Computed values

[r2SCAN meta-GGA] S1 Se3 Tl4 [No. 42]: electron effective mass m* = 0.24 m₀